Calculations on La2SI2 (space group R-3m, rhombohedral) with r2SCAN+rVV10 yield a formation energy per atom of -2.02 eV/atom.
With r²SCAN, we obtain for Al2FeHf (space group Pnma, orthorhombic) a μ_0M of 0.035 T and a spin polarization at E_F of -5 %.
Calculations on RuMg2La4Sr2O12 (space group P4/nmm, tetragonal) with r²SCAN yield a V/N of 13.6 Å^3/atom.
With r²SCAN, we obtain for Ca2AuZn3Ge4 (space group P-4m2) a Fermi-level DOS including spin-orbit effects of 0.26 per eV per atom.
Calculations on Cs2Mg3GeAs4 (space group C222) with r2SCAN+rVV10 yield a distance to the convex hull of 0.0 meV atom⁻¹, a cohesive energy E_c of 3.03 eV/atom and a mass per unit volume of 4.17 g/cm3.
With r²SCAN, we obtain for ZnPdSr (space group P6_3/mmc, hexagonal) a worst-axis ρ_0λ of 24.0 ×10⁻¹⁶ Ω m².
Calculations on Nb4MoGe3 (space group I4/mcm) with r²SCAN yield a Ge–Ge nearest-neighbor distance of 2.55 Å, a Mo–Mo nearest-neighbor distance of 2.55 Å, a nearest-neighbour bond length d(Mo–Ge) of 2.66 Å and a nearest-neighbour bond length d(Nb–Ge) of 2.69 Å.
Calculations on Cu2K3RbP2 (space group Pm, monoclinic) with r2SCAN+rVV10 yield an electron m* (∥ b) of 0.23 m0, an effective mass of electrons at an angle of 8° to [10−1] of 0.73 m0 and an effective mass of electrons at an angle of 4° to [101] of 0.79 m0.
Calculations on Ca5GeSb2 (space group Pnma, orthorhombic) with r2SCAN+rVV10 yield a nearest-neighbour bond length d(Ca–Ge) of 2.91 Å and a nearest-neighbour bond length d(Ca–Sb) of 3.23 Å.
With r2SCAN+SOC, we obtain for MgTlIO6 (space group P312, trigonal) a valence-band spin splitting of 3 meV and an energy separation of the spin-split conduction bands of 0.00 meV.
Calculations on ZnMnSe2O8 (space group I-4m2, tetragonal) with r2SCAN+U yield an average spin moment per Mn atom including induced moments of 5 Bohr magnetons.
With r2SCAN+rVV10, we obtain for MnNaKSe3 (space group P-1, triclinic) a formation energy per atom of -0.98 eV/atom.